| compound | space group | system | functional | result |
|---|---|---|---|---|
| Ge₅Si₅C₄ | R3m | pressure: 2 GPa | GGA-PBEsol | density of states within about 0.4 eV of the Fermi level 0.214 states/eV per atom |
| Mg₄Sn₃GeP₈ | P1 | - | TPSS | computed smallest direct gap 1.667 eV |
| VWS₃Se | P3m1 | pressure: 8 GPa | MS-PBEl | net moment 0.14 μB per atom |
| Ga₂Te₅ | I4/m | +2% [100] uniaxial strain | GGA-PBEsol | volume 30.6 Å³ per atom |